First-principles data

## AgGa₄ (space group Ccce, #68)
PBEsol results
formation enthalpy: 0.0 eV per atom

## GeHf₄O₁₆SiTi₂ (space group P4̄m2, #115)
PBEsol results
formation enthalpy: -3.1 eV per atom

## P₂Re₃S₃ (space group P6̄2m, #189)
PET-OMAD-S (machine-learned potential) results
formation enthalpy: 0.0 eV per atom

## ClMg₂P (space group P6̄m2, #187)
r2SCAN results
formation enthalpy: -1.1 eV per atom

## Ta6AlGeC4 (space group P-6m2)
PBEsol+SOC results
remark: doubtful: it includes the strain energy of another functional's geometry
formation enthalpy: -0.6 eV per atom

## Ba₃O₉Ti₂Zr (space group P4/mmm, #123)
MACE-MPA-0 (machine-learned potential) results
formation enthalpy: -3.3 eV per atom

## Hg₂Se₃TeZn₂ (space group Pm, #6)
vdW-DF results
formation enthalpy: -0.4 eV per atom

## AlLi₂O₄V (space group P2/m, #10)
PBE results
formation enthalpy: -2.5 eV per atom